AlN (10-10) surface, NH2:Al = 1:1 and H:N = 1:1 in the top layer, NH2 on Al and H on N, reaction N-H* + AlMe2(OiPr) → N-AlMe(OiPr)* + CH4 (first ligand exchange), 0.93 nm² cell | r2SCAN+rVV10 (remark: other bonds change too) | new Al-N bond length in the product 1.81 Å
a-Al2O3 with a surface OH coverage of 7.2 per nm², reaction OH* + aniline → NHPh* + H2O, 1.11 nm² cell | r2SCAN+rVV10 (remark: one patch of a glass that a learned potential made; the slab has a lower form) | newly formed Al-N bond length in the product 1.82 Å
GaN (10-10) surface, otherwise clean, reaction Al(CH3)3(g) + NH2* → NH(Al(CH3)2)* + CH4(g) (exchange with a surface group; the two bonds swap partners) at a surface Ga atom, a neighbouring N bears H, 1.32 nm² cell | r2SCAN+rVV10 | new Al-N bond length in the product 1.83 Å